Simulation summary

amorphous gallium-zinc oxide (5:1 Ga:Zn), O atom (neighbours Ga at 1.89 Å (which has 4 O), Ga at 1.91 Å (5 O), Ga at 2.05 Å (5 O); 2.55 Å from the defect) at an O vacancy (charge +2; the missing O was bonded to 3 Ga and 1 Zn; nearest metals Ga at 1.9 Å, Ga at 2.3 Å, Zn at 2.5 Å, Ga at 2.8 Å and Ga at 3.0 Å)
functional: r²SCAN ΔSCF
remark: not checked against measurements; a learned potential made the glass; includes a lasting rearrangement of the glass; without the cell's charged background, about 0.2 eV higher per unit of positive charge
XPS chemical shift ΔE_b of the O 1s level relative to its mean in the defect-free film: 0.55 eV

reaction Zr(cyclo[CCHCHCHCH])CpCl2* → ZrCpCl2* + cyclo[CCHCHCHCH]* on Al-terminated D023-ZrAl3(110)
functional: rev-vdW-DF2
remark: this method missed its lab check
transition-state energy relative to the adsorbed reactant: 0.38 eV

cubic Y2O3 (Ia-3), Si–F complex (SiY–FO), charge +2, on the Y site with 6 O at 2.25 to 2.33 Å
functional: r²SCAN
remark: such values missed their lab check
ΔE_B(O 1s) w.r.t. perfect bulk (initial-state approx., 1 atom, 1.8 Å from defect center): 1.12 eV
initial-state O 1s ΔBE referenced to the defect-free host (1 atom, distance to defect center 1.9 Å, algebraic minimum over 2 nonequivalent sites at that distance): 1.12 eV
initial-state ΔE_B(O 1s) w.r.t. perfect crystal (one atom at r = 1.9 Å from defect center, higher-valued of 2 site types at this r): 1.32 eV
ΔE_B(O 1s) w.r.t. perfect bulk (initial-state approx., 1 atom, 3.2 Å from defect center): 1.28 eV
ΔE_B(O 1s) w.r.t. perfect bulk (initial-state approx., 1 atom, 3.4 Å from defect center): 0.53 eV
initial-state O 1s ΔBE referenced to the defect-free host (1 atom, distance to defect center 3.6 Å, algebraic minimum over 2 nonequivalent sites at that distance): -0.12 eV

the reaction RuO(OH)* → RuO2* + H* on Al/Ru-terminated RuAl(110)
functional: rev-vdW-DF2
remark: this method missed its lab check
transition-state energy relative to the adsorbed reactant: 0.90 eV

surface AlH(CH3)2 splitting into AlH(CH3) and CH3, all adsorbed, on Al/Ni-terminated NiAl(110) precovered with 2.4 C5H5 (Cp) per nm², 1.64 nm² cell
functional: optB88-vdW//rev-vdW-DF2
remark: the same calculation in rev-vdW-DF2 missed its lab check on clean surfaces' barriers; the search may have missed a lower arrangement of the layer; any barrier to entering the layer is left out
saddle-point energy with respect to the gaseous reactant: -1.06 eV

amorphous phase of Co65Ti35, melt-quenched, begun with parallel moments, atoms at rest
functional: LDA + Kubo-Greenwood on PBEsol geometries
remark: the same calculation in PBEsol missed its lab check on glasses; a learned potential made the glass
ρ_0 of the parallel-spin channel alone, relative to the starting moments: 290 uOhm cm
ρ_0↓ with ↓ antiparallel to the starting moments: 280 uOhm cm

LiF(100) slab, ligand transfer F* + CF3COOH → CF3COO* + HF, which hands CF3COO to a top Li atom (originally bonded to 5 F), 1.18 nm² cell
functional: rev-vdW-DF2//r²SCAN+rVV10
remark: not checked against measurements; the ligand ends on another atom
ΔE_r from isolated reactants to desorbed products: 0.34 eV

pristine Pt(111), ordered monolayer of the alkyne C6H10 (R-C≡CH → RCC* + ½ H2, R = butyl), 5 molecules per nm², 1 per cell
functional: rev-vdW-DF2
remark: this kind of calculation missed its lab check; such changes were mostly too negative
work function change upon coating: -2.30 eV

the reaction CH3CH2I* → CH2CH2I* + H* on Rh(111) precovered with 1.3 hfac per nm², 1.57 nm² cell, hfac: hexafluoroacetylacetonate
functional: harmonic transition-state theory on optB88-vdW//rev-vdW-DF2
remark: the same calculation in rev-vdW-DF2 missed its lab check on clean surfaces' barriers; further bonds break past the saddle
log10(k_1/s⁻¹), forward step, T = 200 °C: 4.5
log10(k_1/s⁻¹), forward step, T = 300 °C: 6.0
log10(k_1/s⁻¹), forward step, T = 400 °C: 7.0

Ru (Fm-3m), in uniaxial strain normal to (110), lateral lattice held
functional: r²SCAN
remark: run without spin, though a magnetic state lies lower at the highest stress; past the first instability in r2SCAN
d(Ru–Ru) (most elongated Ru–Ru bond, tensile strain ε = 24%): 3.319 Å
d(Ru–Ru) (most elongated Ru–Ru bond, tensile strain ε = 27%): 3.399 Å

sinoite (Si2N2O), O–Al complex (ON–AlSi), charge +1, spin 1/2, about C1 symmetry, nucleus: O with 2 Si at 1.60 to 1.64 Å, 2.65 Å from the atom with the most spin
functional: HSE
smallest-magnitude principal value of the ¹⁷O hyperfine tensor: -5.83 MHz
oxygen-17 hyperfine interaction tensor eigenvalue with the middle absolute value: -5.85 MHz
principal component of A(¹⁷O) with the largest absolute value: -21.1 MHz
core spin-polarisation contribution to A_iso(¹⁷O): 3.88 MHz

ordered In0.5Al0.5P (P-4m2), Ag interstitial (Ag_i), with the pure elements as reservoirs
functional: r²SCAN with HSE06 band edges
remark: a lower state may be missing; not checked against measurements
formation energy (E_F = E_g/2): 1.78 eV
most stable charge state with the Fermi level at midgap: 1 e

Aurivillius-phase SrBi2Ta2O9 (Cmc21), Mn interstitial (Mn_i), in the growth that favours it most, with chemical potentials relative to the elements of -2.02 eV for Mn
functional: r²SCAN with HSE06 band edges
remark: a lower state may be missing; not checked against measurements
formation energy at the VBM for charge state +6: -9.37 eV
formation energy at the VBM for charge state +5: -8.66 eV
formation energy at the VBM for charge state +4: -7.69 eV
formation energy at the VBM for charge state +3: -5.97 eV
formation energy at the VBM for charge state +2: -3.32 eV
formation energy at the VBM for charge state +1: 0.05 eV

polar o-HfO2 with 6.25% of the cations replaced by Er and 1.56% of the O sites left vacant as compensation, (111) film at +2% biaxial strain, one quasi-random Hf30Er2O63 cell, lowest unconstrained path found for polarization reversal in 32 formula units
functional: r²SCAN+rVV10
remark: not checked against measurements; the saddle is unconfirmed
ferroelectric switching barrier: 28.6 meV per formula unit

the reaction W((CH3)3CN)2(N(CH3)2)2(g) + CH3CH(CH3)OH(g) → W(s) + 2 CH3C(CH3)NH(g) + CH3C(CH3)O(g) + 2 CH3NCH2(g) + 2 CH4(g)
functional: optB88-vdW//rev-vdW-DF2
remark: this method missed its lab check, putting depositions too far uphill
electronic energy of reaction: 3.27 eV
Gibbs free energy change at 200 °C for gaseous reactants and products each at 1 bar: -1.06 eV
Gibbs free energy change at 300 °C for gaseous reactants and products each at 1 bar: -1.86 eV
Gibbs free energy change at 400 °C for gaseous reactants and products each at 1 bar: -2.66 eV

zinc-blende GaP (F-43m), Zr on Ga's site, charge -1, spin 1, about Td symmetry, nucleus: Ga with 4 P at 2.36 Å, 6.69 Å from the atom with the most spin, mean of 12 alike
functional: HSE
remark: the isotropic part lacks core polarization
smallest-magnitude principal value of the ⁶⁹Ga hyperfine tensor: 3.50 MHz
⁶⁹Ga principal hyperfine coupling constant (second largest in magnitude): 3.53 MHz
principal value of A(⁶⁹Ga) with the greatest magnitude: 3.73 MHz

Si(100)(2×1) with 0.5 ML OH and 0.5 ML H paired on each dimer, with OH confined to one side of the row, surface Si atom (bonded to H and 2 Si, and to Ge of the adsorbate; 1.5 Å below the adsorbate-free surface's top heavy atom) beside reacted GeCl4 (split into Cl3Ge (on Si) and Cl (on Si)), coverage 0.85 per nm²
functional: HSE06 ΔSCF on r²SCAN+rVV10 geometries
remark: its lab check passed, but had no case like this; the surface is metastable, as it has a lower form; includes a rearrangement of the slab; other products may be lower
BE(Si 2p3/2) relative to E_vac of the surface prior to adsorption (single-line experimental calibration): 104.35 eV
E_B(Si 2p3/2) − E_B(substrate Si 2p3/2): 0.67 eV

α-AlF3(01-12) at its fivefold site, ligand transfer F* + NbCl5 → Cl* + NbFCl4, which hands Cl to a top Al atom (originally bonded to 5 F), 1.92 nm² cell
functional: r²SCAN+rVV10
remark: the ligand ends on another atom
d(Cl-Al) in the product for the intended bond: 3.80 Å

gaseous Mo(CO)2, name: dicarbonylmolybdenum
functional: binary-encounter-Bethe (BEB) theory on G0W0 levels//ωB97X-D3(BJ)
remark: not checked against measurements; a ground state's spin is unsure
peak value of the total electron ionisation cross-section Q_ion: 13.7 Å²
energy of the electron-impact ionisation cross-section maximum: 75 eV

amorphous 4:2:3 indium-gallium-zinc oxide, O atom (bonded to 2 In and 2 Ga; to 1 In and 2 Ga without the defect; 3.38 Å from the defect) at an O vacancy (charge 0; the missing O was bonded to 2 In and 1 Zn; nearest metals In at 1.8 Å, Zn at 2.0 Å, In at 2.1 Å, In at 3.5 Å and Ga at 3.5 Å)
functional: r²SCAN
remark: such values missed their lab check; a learned potential made the glass
¹⁷O quadrupolar coupling constant C_Q: 3.04 MHz
asymmetry η_Q of the quadrupole coupling tensor: 0.77

BN (F-43m), Si–C complex (SiB–CB), in its lowest form at each charge
functional: HSE
remark: not checked against measurements
change in defect formation energy at -1.5% volumetric strain under hydrostatic deformation, charge state 0: 309 meV
change in defect formation energy at +1.5% volumetric strain under hydrostatic deformation, charge state 0: -302 meV
E_f(ε) − E_f(0) for charge state q = 0, biaxial strain ε = -2% in the (001) plane, most favorable orientation: 523 meV
E_f(ε) − E_f(0) for charge state q = 0, biaxial strain ε = +2% in the (001) plane, most favorable orientation: -685 meV
formation enthalpy change of the defect in charge state 0 with uniaxial loading along [110] to -1% strain, preferred orientation: 71 meV
formation enthalpy change of the defect in charge state 0 with uniaxial loading along [110] to +1% strain, preferred orientation: -280 meV

a-SiO2 with 4.1 surface OH sites per nm², band of the bend of CH bonded to two C and Hf (mixed with the C-C stretch of CH bonded to two C and Hf; the 4th highest in wavenumber of 6 such; 2 modes per cell) at the reacting site after the step O-H* + (O)2Hf(C5H5)(NMe2)* → (O)3Hf(C5H5)* + HNMe2 (earlier: HfCp(NMe2)3 binds at O-H and loses NMe2 as HNMe2, then the grafted group loses NMe2 as HNMe2 to another O-H), 1.5 nm² cell
functional: GGA-PBEsol
remark: not checked against measurements; one small patch, and a learned potential made the glass; the product may have lower forms
surface-normal component of the infrared intensity per cell: 6.9 km/mol

HfF4(-111), reaction Hf* + 4 F* + 2 HNMe2(g) → Hf vacancy + HfF2(NMe2)2(g) + 2 HF(g) at a top Hf atom (originally bonded to 6 F), 1.78 nm² cell
functional: RPBE//r²SCAN+rVV10
remark: r2SCAN+rVV10 missed its lab check on which materials etch
overall reaction energy per removed atom: 3.60 eV

AlN, S–O complex (SN–ON), charge 0, C1 symmetry, local vibrational mode: the only one, in a phonon gap
functional: HSE06 at r²SCAN's lattice
remark: its lab check passed, but had no case like this
harmonic frequency ω: 604 cm⁻¹

extra rhodium atom in amorphous SiOₓ where x = 1.75, charge +1, Fermi level at mid-gap, mean over cells' lowest sites
functional: DD-PBE0 on r²SCAN geometries
remark: not checked against measurements; the glass is a bond-switching model
dissolution energy with respect to a free Rh atom: -1.58 eV

reaction Ta((CH3)3CN)(N(CH3)2)3(NH)* → Ta((CH3)3CN)(N(CH3)2)2(NH)* + N(CH3)2* on N-terminated ε-TaN(10-11)
functional: harmonic transition-state theory on RPBE//rev-vdW-DF2
log10(k_1/s⁻¹), forward step, T = 200 °C: 4.4
log10(k_1/s⁻¹), forward step, T = 300 °C: 5.9
log10(k_1/s⁻¹), forward step, T = 400 °C: 6.9
log10 of the reverse rate coefficient in s⁻¹ per surface site at 300 °C, for unit coverages of the reacting species: -11.4

pristine Ta(110), C atom (in C8H10O2Ru; bonded to 2 H, C and Ru; one of 2 alike) of the adsorbed product of the step Ru(dmbd)(CO)3 → Ru(dmbd)(CO)2* + CO* (dmbd = 2,3-dimethylbutadiene), coverage 0.81 per nm²
functional: RPBE ΔSCF on r²SCAN+rVV10 geometries
remark: not checked against measurements; the product may have lower forms
core-level C 1s binding-energy shift (relative to C bonded to 2 H, C and Ru in gaseous Ru(dmbd)(CO)3, after adding the adsorbate-free surface's work function): -1.67 eV

Ru2Al3 (I4/mmm), V migration by the vacancy mechanism, on Al's site, paired with a vacancy of Al
functional: RPBE on r²SCAN geometries
remark: the same calculation in r2SCAN missed its lab check
activation energy of diffusion at a fixed vacancy concentration: 0.82 eV

zircon-type HfSiO4, Ti–P complex (TiHf–PSi), charge +1, atom: Ti with 8 O at 2.01 to 2.43 Å, part of the defect
functional: r²SCAN
Ti Bader charge q (ground state): 2.40 e

gas-phase Rh(hfac)(CO)2 + CH4 oxidative addition yielding RhH(hfac)(CH3)(CO)2, hfac: hexafluoroacetylacetonate
functional: ωB97M-V//ωB97X-D3(BJ)
Eckart transmission coefficient for the highest-energy transition state at 100 °C: 2
Eckart transmission coefficient for the highest-energy transition state at 200 °C: 1.5
Eckart transmission coefficient for the highest-energy transition state at 300 °C: 1.3
Eckart transmission coefficient for the highest-energy transition state at 400 °C: 1.2

monoclinic HfO2(-111) hydroxylated to 2.3 bridged and 2.3 terminal OH groups/nm², F atom (in F3S; bonded to S; F-S 1.59 Å; one of 2 alike) of reacted SF4 (split into F3S (on O) and F (on Hf)), coverage 0.76 per nm²
functional: r²SCAN ΔSCF on r²SCAN+rVV10 geometries
remark: its lab check passed, but had no case like this; other products may be lower
BE(F 1s) relative to E_vac of the surface prior to adsorption (single-line experimental calibration): 692.40 eV

ZrC (Fm-3m), Sb diffusing by the vacancy mechanism, on Zr's site, paired with a vacancy of Zr
functional: RPBE on r²SCAN geometries
remark: not checked against measurements
solute–vacancy binding energy (positive = attractive): 2.70 eV